Within r2SCAN, the strontium tungsten silicide SrW5Si3 (#51) is found to have a mass per unit volume of 11.24 g/cm^3, an energy above the lowest-energy combination of other phases of 85 meV atom⁻¹, a cohesive energy of the solid of 6.32 eV/atom and a D(E_F) of 0.44 per eV per atom. Within r2SCAN, the strontium niobium vanadium oxide Sr2NbVO6 (#141) is found to have a calculated bandgap energy of 0.47 eV.